According to r2SCAN shifted to the HSE06 gap, Be4H7F (Pmn21) has a refractive index at 589 nm (along a) of 1.64, a refractive index at 589 nm (along b) of 1.62 and a refractive index at 589 nm (along c) of 1.64.

At the r2SCAN+rVV10 shifted to the HSE06 gap level, NaLuSe2 (R-3m) shows a refractive index at 589 nm (across c) of 2.55 and a refractive index at 589 nm (along c) of 2.38.